| Compound | Method | Remark | Terrace migration energy for hopping, upper terrace [eV] | Ed for hopping along the lower side of the step edge [eV] | EES (hopping), descent saddle relative to terrace saddle [eV] | Ehrlich–Schwöbel barrier via atomic exchange (saddle-point energy at the step minus that on the terrace) [eV] |
|---|---|---|---|---|---|---|
| single adatom of Ti at a step of type A (square microfacet) on Os(0001) | r²SCAN+rVV10 | this method missed its lab check on barriers | 0.410 | 0.831 | 0.619 | 0.927 |